DFT results

Compound	Symmetry	Functional	Theoretical energy band gap [eV]
CaGaZn2	R-3m, no. 166	TM	0.00